AuBi, (10-10) film, ≈12 Å thick, Bi → Sn substitution at the outermost Bi sites; LDA; calculated electronic band gap: 0.00 eV